First-principles data

CuY3O6 [P-1], hydrogen interstitial
functional: r²SCAN with HSE06 band edges
zero phonon line (hole capture at charge 0): 1.45 eV
relaxation energy (hole capture at charge 0): 0.75 eV
mean phonon energy (hole capture at charge 0): 54 meV
lower bound on the Huang Rhys factor (hole capture at charge 0): 13.9
classical barrier to nonradiative capture (hole capture at charge 0): 0.17 eV
emission peak if radiative (hole capture at charge 0): 0.70 eV